When Na$_{2}$LiGa$_{3}$S$_{3}$Se$_{3}$ (P31m) is calculated with PBE, the effective mass of electrons is 0.45 m_e. When Ge$_{2}$NBr (Pmn2$_{1}$) is calculated with LDA, the effective mass of electrons is 0.47 m_e. We ran PBE on ScGaO$_{3}$ (C2/m) and found that its effective mass of electrons is 0.43 m_e. When ScYAlN$_{3}$ (Cc) is calculated with PBE, the effective mass of electrons is 0.90 m_e.